Computed values

revPBE run on monoclinic Mo1 O6 W1 (No. 6), (001) in-plane biaxial strain of -1.5% (remark: doubtful) finished: mean electron effective mass = 0.67 electron masses
SevenNet-l3i5 (machine-learned potential) run on tetragonal Al2 As3 Ga1 (No. 119) finished: volume = 23.7 Å³ per atom